Nb3Ag5 (C2/m) was studied in DFT-r2SCAN, where its density equals 9.62 g/cm^3, its energy relative to competing phases equals 21 meV atom⁻¹, its cohesive energy per atom equals 4.18 eV per atom and its DOS at E_F equals 0.69 per eV per atom.
Within DFT-r2SCAN, Ba2Ga4Ge13 (Fd-3m) (NSP calculation) is found to have a density of 5.28 g/cm^3 and a cohesive energy per atom of 3.71 eV per atom.